DFT results

formula & space group & case & method & remark & E_form [eV atom⁻¹] \\
\hline
Li2AgAs & Cmcm & - & MACE-MPA-0 (machine-learned potential) & - & -0.46 \\
ZrWSiN & R3m & - & DFT-r2SCAN & - & -0.44 \\
MgAl2ZrO6 (magnesium aluminum zirconium oxide) & R32, No. 155 & - & MACE-MPA-0+D3(BJ) (machine-learned potential) & - & -3.18 \\
Ag2Ga2SeS3 & P1, No. 1 & 50% unlike-species pairs, P1 ordering & DFT-PBEsol & - & -0.35 \\
PZO & I4/m, No. 87 & - & DFT-PBE & - & -2.47 \\
Ba3ZnMnO6 (barium zinc manganese oxide) & R-3c, No. 167 & - & PBE+U & - & -2.54 \\
Mn-Fe compound MnFe3 & P2/m, No. 10 & - & MACE-MPA-0 (machine-learned potential) & - & 0.05 \\
K2HgZnAs2 (potassium mercury zinc arsenide) & P-6m2, No. 187 & - & DFT-r2SCAN & - & -0.50 \\
LaAlNb2O8 (lanthanum aluminum niobium oxide) & Cm, No. 8 & - & rSCAN & doubtful: it includes the strain energy of another functional's geometry & -2.99 \\
Zn-Bi compound Zn2Bi & I4_1/amd, No. 141 & - & DFT-PBE & doubtful: it includes the strain energy of another functional's geometry & 0.18 \\
ZrTiVSi3 (zirconium titanium vanadium silicide) & Amm2, No. 38 & - & DFT-PBEsol & - & -0.63 \\
LaAuGe (lanthanum gold germanide) & P6_3mc, No. 186 & - & MACE-MPA-0 (machine-learned potential) & - & -0.89 \\
SiGe5Sb8 & Pm & - & DFT-PBEsol & - & 0.27 \\
Hf2SSe3 & P-3m1, No. 164 & 25% unlike-species pairs, P-3m1 ordering & PBE+D3(BJ) & - & -1.43 \\
PbCdSeTe & R3m & - & DFT-PBEsol & - & -0.39 \\
Pt2FeVO6 (platinum iron vanadium oxide) & C2/c, No. 15 & - & PBE+U & - & -1.37 \\